r²SCAN gives RbAuO in I4/mmm, no. 139 a cell volume per atom of 24.1 A^3/atom. r²SCAN predicts that AlNbO₄ in F-43m, no. 216 has a cell volume per atom of 23.6 A^3/atom. r2SCAN+rVV10 predicts that K4PI in Pnma has a cell volume per atom of 38.0 A^3/atom. r²SCAN predicts that KLiCN₂ in P2/c, no. 13 has a cell volume per atom of 13.7 A^3/atom. r2SCAN+rVV10 predicts that Tl₃Cu₂SnBr₉ in P-3m1, no. 164 has a cell volume per atom of 28.4 A^3/atom. r²SCAN gives Mn2N in P42/mnm a cell volume per atom of 11.4 A^3/atom. r2SCAN+rVV10 gives RhSbS₃ in P2₁/m, no. 11 a cell volume per atom of 20.6 A^3/atom. r²SCAN gives Ca₃PdSn₃Ge₂ in P-62m, no. 189 a cell volume per atom of 23.7 A^3/atom.